DFT results

Crystal	Case	Method	Remark	Activation enthalpy ΔH‡ at 298 K for the doublet pathway from isolated reactants [kJ mol⁻¹]
gas-phase abstraction Ir(acac)3 + OH → Ir(CH3C(O)CHC(CH2)O)(acac)2 + H2O	acac: acetylacetonate	r2SCAN-D4//ωB97X-D3(BJ)	the same calculation in ωB97M-V missed its lab check on activation energies	-40.5